Calculated properties

At the ωB97M-V//r2SCAN+rVV10 level, O₂ on fluorine-treated anatase TiO₂(001), terminal F density 4.7 nm⁻² (0.78 intact molecules per nm²) (remark: not checked against measurements; the real surface's reconstruction is left out) shows an E_slab+ads − E_slab − E_ads,free of -0.16 eV.
According to r2SCAN+rVV10//rev-vdW-DF2, IrCl(CO)₃ on the (111) surface of iridium precovered with 7.8 silicon atoms per nm² (supercell area of 1.03 nm²) (remark: the same calculation in rev-vdW-DF2 missed its lab check on clean surfaces; a bond is so stretched that an adsorbate may be little more than its pieces; it may split as it lands) has a chemisorption or physisorption energy (negative if bound) of -3.25 eV and a change in adsorption energy relative to the clean surface (positive = weaker binding) of 0.70 eV.
According to optB88-vdW//rev-vdW-DF2, NiCp(NO) adsorbed on Al/Ni-terminated NiAl(110) precovered with 22.4 Ni per nm² (0.94 nm² cell) (remark: the same calculation in rev-vdW-DF2 missed its lab check on clean surfaces; the surface itself rearranges; the layer rearranges into a higher form than its reference, and a lower one may exist; an adsorbed state may be short-lived) has a chemisorption or physisorption energy (negative if bound) of -3.74 eV.
At the r2SCAN+rVV10//rev-vdW-DF2 level, SiCl4 adsorbed on Si-terminated tetragonal WSi2(112) precovered with 18.5 W per nm² (1.24 nm² cell) (remark: the same calculation in rev-vdW-DF2 missed its lab check on clean surfaces; an adsorbed state may be short-lived; it may split as it lands; the layer is metastable) shows a chemisorption or physisorption energy (negative if bound) of -1.52 eV.
At the ωB97M-V//r2SCAN+rVV10 level, pyridine adsorbed on chlorinated α-Al2O3(0001), with 5.1 terminal Cl and 5.1 bridging OH per nm² (0.73 intact molecules per nm²) (remark: not checked against measurements; at best metastable, as a reacted form is lower in r2SCAN+rVV10) shows an E_slab+ads − E_slab − E_ads,free of -1.14 eV.
According to rev-vdW-DF2, SiH3N(CH3)2 adsorbed on Si-terminated Mo3Si(110) precovered with 17.7 Mo per nm² (1.35 nm² cell) (remark: this method missed its lab check on clean surfaces; it may split as it lands) has a chemisorption or physisorption energy (negative if bound) of -3.51 eV and a change in adsorption energy relative to the clean surface (positive = weaker binding) of -1.25 eV.
At the r2SCAN+rVV10 level, CHF₃ on hydroxyl-covered β-Ga₂O₃(010), terminal OH density 5.8 nm⁻², bridging OH density 5.8 nm⁻² (0.73 intact molecules per nm²) (remark: not checked against measurements) shows an E_slab+ads − E_slab − E_ads,free of -0.59 eV.
At the RPBE//rev-vdW-DF2 level, chd adsorbed on Ru(0001) precovered with 1.3 dmpd per nm² (1.59 nm² cell, chd: 1,3-cyclohexadiene, dmpd: 2,4-dimethylpentadienyl) (remark: the same calculation in rev-vdW-DF2 missed its lab check on clean surfaces) shows a chemisorption or physisorption energy (negative if bound) of -0.28 eV.